DFT-HSE06 run on CsGeBiCl6 (P312, no. 149), at the lattice parameters of CsGeBiBr6 finished: theoretical bandgap energy = 3.86 eV
WC run on intermetallic MnCuGa2 (P4/mmm, no. 123) finished: mean atomic volume = 13.1 A^3/atom
EAM (force field) run on Cu7Au2 (P-31m) finished: lowest ω_opt(Γ) (< 0 if imaginary) = 58.44 cm-1
r2SCAN+D3(BJ)-ATM run on PdAu6Ga (I4/mmm) finished: density of states within about 0.2 eV of the Fermi energy = 0.289 states/eV per atom
DFT-PBEsol run on intermetallic Ca2Au4Zn3Ga (P-4m2, no. 115) (remark: doubtful) finished: density of states within about 0.2 eV of the Fermi energy = 0.415 states/eV per atom
DFT-PBEsol run on SbGaF6 (R-3, no. 148) finished: mean atomic volume = 14.7 A^3/atom
DFT-r2SCAN run on lutetium manganese copper oxide (LuMn4Cu3O12) (Im-3, no. 204) finished: magnetization M = 0.80 μ_B/atom
HSE06+D3 run on SeO2 (Pmc21), +0.75% biaxial strain in the (100) plane finished: unit-cell parameter a = 5.068 Å, length of lattice vector b = 4.536 Å, unit-cell parameter c = 7.861 Å, crystallographic density Dx = 4.079 g/cm3, mean nearest-neighbor separation = 1.675 Å, largest O–ligand distance in the first coordination shell = 1.791 Å; vs lab value: unstrained SeO2 (selenolite, P42/mbc): density = 4.16 g/cm³ (calculated from X-ray cell)
r2SCAN+D3(BJ) run on H4Hg2As2BrCl (Pmm2, no. 25) finished: heat of formation = -0.20 eV atom⁻¹
DFT-PBEsol run on TaSiC2 (P-4m2, no. 115) finished: heat of formation = 0.21 eV atom⁻¹
DFT-PBEsol run on alpha-NbO2 (I41/a, no. 88), P = 1.5 GPa (remark: without LO-TO splitting) finished: highest phonon wavenumber at q = 0 (without LO–TO splitting) = 757 cm-1
DFT (LDA) run on VTe (Cmcm), +2.4% uniaxial strain along [100] finished: largest on-site spin moment = 2.290 Bohr magnetons